Simulation summary

compound; space group; case; functional; remark; CBM effective mass [m0]; experiment
TlBiI4; Cmmm; -; revPBE; -; 0.30; -
Li2TaNbO6; R3, No. 146; at 5 GPa; GGA-PBE; doubtful; 3.87; -
In3V3N8; Pm, No. 6; -; GGA-PBE; -; 1.35; -
wurtzite CdS; -; (11-20) biaxial strain, ε = +1.2%; DFT-LDA; -; 0.11; unstrained CdS (wurtzite, P63mc): electron mass = 0.208 m_e